Calculated properties

Na5Cl3I2 in C2/m (-0.5% biaxial strain in the (001) plane) was studied in HSE06@PBE, where its theoretical smallest direct gap equals 4.417 eV. BaCaO2 in P-6m2 was studied in HSE06@PBE, where its theoretical smallest direct gap equals 4.544 eV.